Calculated properties

At the HSE06+D3(BJ) level, S-on-O substitution near the interface between an amorphous HfO2 overlayer and a MoS2 monolayer (a-HfO2 side, 5.5 Å from interface 2, site with 3 Hf nearest neighbors) (remark: one site in one model) shows a net spin moment, q = 0 of 0.00 μ_B, a shortest bond distance from the S atom, to a neighbouring Hf, charge state 0 of 2.503 angstrom and an IAO partial charge on S (charge state 0) of -0.50 e.